DFT results

formula & symmetry & functional & result \\
\hline
RbTlMgCl6 & P312 & r2SCAN+SOC & valence-band spin splitting 5 meV; spin-orbit-induced spin splitting in the conduction band 0.00 meV \\
C$_{20}$H$_{10}$ClN$_{5}$OS & No. 2 & r2SCAN+rVV10 & shortest C–Cl bond length 1.74 Å \\
La$_{2}$Pt$_{3}$ZnGa$_{4}$ & No. 115 & r²SCAN & shortest Pt–Ga bond length 2.50 Å; shortest Zn–Ga bond length 2.56 Å; shortest La–Pt bond length 3.30 Å \\
Cd$_{2}$Nb$_{2}$O$_{7}$ (cadmium pyroniobate) & No. 46 & r²SCAN & Bader partial charge averaged over Cd sites 1.36 e; Bader partial charge averaged over Nb sites 2.91 e; Bader partial charge averaged over O sites -1.22 e \\
CoNi$_{6}$Rh$_{2}$ & No. 12 & r²SCAN & bulk elastic modulus 224 GPa \\
Cs2OsS4 & P21/m & r2SCAN+rVV10 & absolute value of the spin moment μ$_{S}$ at the Os site (SOC included) 0.69 μB \\
CuMn5O12 & C2/m & HSE06 & maximum absolute site-projected moment within Mn spheres 2.70 μB; maximum absolute site-projected moment within Cu spheres 0.38 μB; maximum absolute site-projected moment within O spheres 0.19 μB \\
Na$_{2}$MoO$_{3}$(SeO$_{3}$) & No. 198 & r²SCAN & energy offset between the first and second valence bands 0.00 eV \\